First-principles data

PET-OMAD-S (machine-learned potential) predicts that SnPb2SiAs4 (space group #82) (using the Cd2SnSiAs4 cell parameters) has a lowest zone-centre optic mode frequency (negative when imaginary) of -65.54 cm^-1.